DFT results

amorphous InGaZnO4 with a low mass density of 5.24 g cm⁻³, Zn atom (bonded to 4 O; 2.52 Å from the defect) at interstitial H (charge -1; as a hydroxyl; nearest metals Ga at 2.4 Å, Zn at 2.5 Å, Ga at 3.1 Å, Ga at 3.6 Å and Zn at 3.6 Å); LAK on r²SCAN geometries (remark: such values missed their lab check; a learned potential made the glass; it may ionize in a larger cell; metals trap two of the electrons, and in HSE06 such forms are almost never as stable as charge +1; includes a lasting rearrangement of the glass); ⁶⁷Zn quadrupole coupling C_Q (eQV_zz/h) 20.4 MHz